Ir7Ta (space group P4/mmm) / r²SCAN / formation energy from the elements: -0.31 eV per atom